{"formula": "rhombohedral silver magnesium fluoride Ag6MgF8", "sg": "R-3, no. 148", "case": "holes in the valence band", "xc": "HSE06 + spin-orbit coupling", "remark": "The holes are so heavy that they may hop rather than move in bands, which the calculation assumes", "Seebeck coefficient S at T = 600 K and doping concentration 1e+18 cm⁻³ [μV K⁻¹]": 890, "Seebeck coefficient S at T = 600 K and doping concentration 1e+19 cm⁻³ [μV K⁻¹]": 692, "Seebeck coefficient S at T = 600 K and doping concentration 1e+20 cm⁻³ [μV K⁻¹]": 493, "Seebeck coefficient S at T = 600 K and doping concentration 1e+21 cm⁻³ [μV K⁻¹]": 294}
{"formula": "triclinic TlC3H2S", "sg": "P-1, no. 2", "case": "holes in the valence band", "xc": "HSE06 + spin-orbit coupling", "Seebeck coefficient S at T = 600 K and doping concentration 1e+18 cm⁻³ [μV K⁻¹]": 714, "Seebeck coefficient S at T = 600 K and doping concentration 1e+19 cm⁻³ [μV K⁻¹]": 516, "Seebeck coefficient S at T = 600 K and doping concentration 1e+20 cm⁻³ [μV K⁻¹]": 318, "Seebeck coefficient S at T = 600 K and doping concentration 1e+21 cm⁻³ [μV K⁻¹]": 122}
{"formula": "LaInTe2", "sg": "Amm2", "case": "electrons", "xc": "r2SCAN + spin-orbit coupling", "remark": "The undoped crystal's own electrons and holes change the coefficient by 10 μV/K or more up to 10¹⁹ per cm³ at 600 K and up to 10¹⁹ at 900 K, and the second set's often at heavier doping and lower temperature too. Those values hang on the gap, and on giving electrons and holes the same relaxation time. r2SCAN usually makes a gap too narrow. HSE06 gives these bands a gap of 0.41 eV", "Seebeck coefficient S at T = 600 K and doping concentration 1e+18 cm⁻³ [μV K⁻¹]": -160, "Seebeck coefficient S at T = 600 K and doping concentration 1e+19 cm⁻³ [μV K⁻¹]": -290, "Seebeck coefficient S at T = 600 K and doping concentration 1e+20 cm⁻³ [μV K⁻¹]": -151, "Seebeck coefficient S at T = 600 K and doping concentration 1e+21 cm⁻³ [μV K⁻¹]": -66}
{"formula": "monoclinic Ba2GeAs2", "sg": "P21/c, no. 14", "case": "n-type conduction", "xc": "r2SCAN + spin-orbit coupling", "remark": "The undoped crystal's own electrons and holes change the coefficient by 10 μV/K or more up to 10¹⁸ per cm³ at 600 K and up to 10¹⁹ at 900 K, and the second set's often at heavier doping and lower temperature too. Those values hang on the gap, and on giving electrons and holes the same relaxation time. r2SCAN usually makes a gap too narrow. HSE06 gives these bands a gap of 0.91 eV", "Seebeck coefficient S at T = 600 K and doping concentration 1e+18 cm⁻³ [μV K⁻¹]": -602, "Seebeck coefficient S at T = 600 K and doping concentration 1e+19 cm⁻³ [μV K⁻¹]": -428, "Seebeck coefficient S at T = 600 K and doping concentration 1e+20 cm⁻³ [μV K⁻¹]": -232, "Seebeck coefficient S at T = 600 K and doping concentration 1e+21 cm⁻³ [μV K⁻¹]": -56}
{"formula": "orthorhombic barium palladium sulfide BaPdS2", "sg": "Cmcm, no. 63", "case": "n-type conduction", "xc": "r2SCAN + spin-orbit coupling", "remark": "The undoped crystal's own electrons and holes change the coefficient by 10 μV/K or more up to 10¹⁹ per cm³ at 600 K and up to 10²⁰ at 900 K, and the second set's often at heavier doping and lower temperature too. Those values hang on the gap, and on giving electrons and holes the same relaxation time. r2SCAN usually makes a gap too narrow. HSE06 gives these bands a gap of 1.19 eV", "Seebeck coefficient S at T = 600 K and doping concentration 1e+18 cm⁻³ [μV K⁻¹]": -145, "Seebeck coefficient S at T = 600 K and doping concentration 1e+19 cm⁻³ [μV K⁻¹]": -266, "Seebeck coefficient S at T = 600 K and doping concentration 1e+20 cm⁻³ [μV K⁻¹]": -216, "Seebeck coefficient S at T = 600 K and doping concentration 1e+21 cm⁻³ [μV K⁻¹]": -114}
{"formula": "orthorhombic tantalum ruthenium phosphide TaRuP", "sg": "Pnma, no. 62", "case": "n-type conduction", "xc": "r2SCAN + spin-orbit coupling", "remark": "The undoped crystal's own electrons and holes change the coefficient by 10 μV/K or more up to 10²¹ per cm³ at 300 K, up to 10²¹ at 600 K and up to 10²¹ at 900 K, and the second set's often at heavier doping and lower temperature too. Those values hang on the overlap, and on giving electrons and holes the same relaxation time. r2SCAN can close a real gap. HSE06 gives these bands no gap", "Seebeck coefficient S at T = 600 K and doping concentration 1e+18 cm⁻³ [μV K⁻¹]": -3, "Seebeck coefficient S at T = 600 K and doping concentration 1e+19 cm⁻³ [μV K⁻¹]": -3, "Seebeck coefficient S at T = 600 K and doping concentration 1e+20 cm⁻³ [μV K⁻¹]": -3, "Seebeck coefficient S at T = 600 K and doping concentration 1e+21 cm⁻³ [μV K⁻¹]": -6}
{"formula": "orthorhombic barium strontium zirconium oxide BaSr2ZrO5", "sg": "Immm, no. 71", "case": "holes in the valence band", "xc": "HSE06 + spin-orbit coupling", "Seebeck coefficient S at T = 600 K and doping concentration 1e+18 cm⁻³ [μV K⁻¹]": 811, "Seebeck coefficient S at T = 600 K and doping concentration 1e+19 cm⁻³ [μV K⁻¹]": 612, "Seebeck coefficient S at T = 600 K and doping concentration 1e+20 cm⁻³ [μV K⁻¹]": 414, "Seebeck coefficient S at T = 600 K and doping concentration 1e+21 cm⁻³ [μV K⁻¹]": 216}
{"formula": "cubic magnesium osmium hydride Mg2OsH6", "sg": "Fm-3m, no. 225", "case": "n-type conduction", "xc": "r2SCAN + spin-orbit coupling", "Seebeck coefficient S at T = 600 K and doping concentration 1e+18 cm⁻³ [μV K⁻¹]": -687, "Seebeck coefficient S at T = 600 K and doping concentration 1e+19 cm⁻³ [μV K⁻¹]": -489, "Seebeck coefficient S at T = 600 K and doping concentration 1e+20 cm⁻³ [μV K⁻¹]": -292, "Seebeck coefficient S at T = 600 K and doping concentration 1e+21 cm⁻³ [μV K⁻¹]": -111}
{"formula": "half-Heusler CaAuBi", "case": "n-type conduction", "xc": "HSE06 + spin-orbit coupling", "Seebeck coefficient S at T = 600 K and doping concentration 1e+18 cm⁻³ [μV K⁻¹]": -65, "Seebeck coefficient S at T = 600 K and doping concentration 1e+19 cm⁻³ [μV K⁻¹]": -65, "Seebeck coefficient S at T = 600 K and doping concentration 1e+20 cm⁻³ [μV K⁻¹]": -64, "Seebeck coefficient S at T = 600 K and doping concentration 1e+21 cm⁻³ [μV K⁻¹]": -37}
{"formula": "RbAgF3", "sg": "I4/mcm", "case": "electrons", "xc": "HSE06 + spin-orbit coupling", "Seebeck coefficient S at T = 600 K and doping concentration 1e+18 cm⁻³ [μV K⁻¹]": -10, "Seebeck coefficient S at T = 600 K and doping concentration 1e+19 cm⁻³ [μV K⁻¹]": -10, "Seebeck coefficient S at T = 600 K and doping concentration 1e+20 cm⁻³ [μV K⁻¹]": -10, "Seebeck coefficient S at T = 600 K and doping concentration 1e+21 cm⁻³ [μV K⁻¹]": -5}
{"formula": "orthorhombic lanthanum hafnium oxide La2HfO5", "sg": "Pnma, no. 62", "case": "holes in the valence band", "xc": "r2SCAN + spin-orbit coupling", "Seebeck coefficient S at T = 600 K and doping concentration 1e+18 cm⁻³ [μV K⁻¹]": 788, "Seebeck coefficient S at T = 600 K and doping concentration 1e+19 cm⁻³ [μV K⁻¹]": 590, "Seebeck coefficient S at T = 600 K and doping concentration 1e+20 cm⁻³ [μV K⁻¹]": 391, "Seebeck coefficient S at T = 600 K and doping concentration 1e+21 cm⁻³ [μV K⁻¹]": 194}
{"formula": "CsTh2(PO4)3", "sg": "C2/c", "case": "holes", "xc": "r2SCAN + spin-orbit coupling", "Seebeck coefficient S at T = 600 K and doping concentration 1e+18 cm⁻³ [μV K⁻¹]": 746, "Seebeck coefficient S at T = 600 K and doping concentration 1e+19 cm⁻³ [μV K⁻¹]": 548, "Seebeck coefficient S at T = 600 K and doping concentration 1e+20 cm⁻³ [μV K⁻¹]": 350, "Seebeck coefficient S at T = 600 K and doping concentration 1e+21 cm⁻³ [μV K⁻¹]": 157}
{"formula": "monoclinic strontium zinc tungsten oxide Sr2ZnWO6", "sg": "P21/c, no. 14", "case": "holes in the valence band", "xc": "r2SCAN + spin-orbit coupling", "Seebeck coefficient S at T = 600 K and doping concentration 1e+18 cm⁻³ [μV K⁻¹]": 778, "Seebeck coefficient S at T = 600 K and doping concentration 1e+19 cm⁻³ [μV K⁻¹]": 580, "Seebeck coefficient S at T = 600 K and doping concentration 1e+20 cm⁻³ [μV K⁻¹]": 383, "Seebeck coefficient S at T = 600 K and doping concentration 1e+21 cm⁻³ [μV K⁻¹]": 194}
{"formula": "BiInSe2", "sg": "R3m", "case": "electrons", "xc": "r2SCAN + spin-orbit coupling", "remark": "The undoped crystal's own electrons and holes change the coefficient by 10 μV/K or more up to 10¹⁸ per cm³ at 300 K, up to 10¹⁹ at 600 K and up to 10²⁰ at 900 K, and the second set's often at heavier doping and lower temperature too. Those values, of which some even have their sign reversed, hang on the gap, and on giving electrons and holes the same relaxation time. r2SCAN usually makes a gap too narrow. HSE06 gives these bands a gap of 0.20 eV", "Seebeck coefficient S at T = 600 K and doping concentration 1e+18 cm⁻³ [μV K⁻¹]": -25, "Seebeck coefficient S at T = 600 K and doping concentration 1e+19 cm⁻³ [μV K⁻¹]": -226, "Seebeck coefficient S at T = 600 K and doping concentration 1e+20 cm⁻³ [μV K⁻¹]": -161, "Seebeck coefficient S at T = 600 K and doping concentration 1e+21 cm⁻³ [μV K⁻¹]": -72}
{"formula": "rhombohedral Bi2GeSe4", "sg": "R-3m, no. 166", "case": "n-type conduction", "xc": "r2SCAN + spin-orbit coupling", "remark": "The undoped crystal's own electrons and holes change the coefficient by 10 μV/K or more up to 10¹⁹ per cm³ at 600 K and up to 10¹⁹ at 900 K, and the second set's often at heavier doping and lower temperature too. Those values, of which some even have their sign reversed, hang on the gap, and on giving electrons and holes the same relaxation time. r2SCAN usually makes a gap too narrow. HSE06 gives these bands a gap of 0.33 eV", "Seebeck coefficient S at T = 600 K and doping concentration 1e+18 cm⁻³ [μV K⁻¹]": -61, "Seebeck coefficient S at T = 600 K and doping concentration 1e+19 cm⁻³ [μV K⁻¹]": -196, "Seebeck coefficient S at T = 600 K and doping concentration 1e+20 cm⁻³ [μV K⁻¹]": -99}
{"formula": "rhombohedral potassium platinum selenide KPt2Se3", "sg": "R-3m, no. 166", "case": "holes in the valence band", "xc": "r2SCAN + spin-orbit coupling", "remark": "The undoped crystal's own electrons and holes change the coefficient by 10 μV/K or more up to 10¹⁹ per cm³ at 900 K, and the second set's often at heavier doping and lower temperature too. Those values, of which some even have their sign reversed, hang on the gap, and on giving electrons and holes the same relaxation time. r2SCAN usually makes a gap too narrow. HSE06 gives these bands a gap of 1.44 eV", "Seebeck coefficient S at T = 600 K and doping concentration 1e+18 cm⁻³ [μV K⁻¹]": 693, "Seebeck coefficient S at T = 600 K and doping concentration 1e+19 cm⁻³ [μV K⁻¹]": 498, "Seebeck coefficient S at T = 600 K and doping concentration 1e+20 cm⁻³ [μV K⁻¹]": 302, "Seebeck coefficient S at T = 600 K and doping concentration 1e+21 cm⁻³ [μV K⁻¹]": 122}